Task: estimate the hybrid DFT (HSE06) result for BaIr2B2 [I4/mmm].
Answer: computed band gap 0.00 eV

Task: estimate the r²SCAN+rVV10 result for CrTeSe4 [No. 13].
Answer: computed band gap 0.00 eV